{"compound": "GaMnSi₃Ti₂", "space_group": "Cmcm", "method": "DFT (PBE)", "heat of formation [eV/atom]": -0.48}
{"compound": "Nb2TaCN2", "space_group": "I4mm", "method": "SevenNet-l3i5 (machine-learned potential)", "heat of formation [eV/atom]": -0.83}